r2SCAN+rVV10 gives Hf0.5Zr0.5O2 + 12.5 at.% In + 12.5 at.% Nb (cation basis), orthorhombic Pbca, antipolar (zero pressure, one Hf12Zr12In4Nb4O64 SQS) a Q_Bader(In), mean of 2.04 e, a Q_Bader(Hf), mean of 2.73 e, a Q_Bader(Zr), mean of 2.69 e, a Q_Bader(Nb), mean of 2.88 e and a Q_Bader(O), mean of -1.32 e.

r2SCAN+rVV10 gives polar orthorhombic (Pca21) ZrO2 with In on 6.25% of the cation sites and compensating vacancies on 1.56% of the O sites ((111)-oriented film at -2% biaxial strain, single Zr30In2O63 special quasirandom structure) a Q_Bader(In), mean of 2.01 e, a Q_Bader(Zr), mean of 2.68 e and a Q_Bader(O), mean of -1.34 e.